Q: What does r2SCAN give for cubic potassium hexafluoroantimonate?
A: The hydrostatic pressure coefficient of the energy gap is 20.2 meV/GPa, the theoretical change in band gap per unit volumetric strain is -0.40 eV, the theoretical direct-gap volume deformation potential aV is -0.82 eV and the K is 19.8 GPa.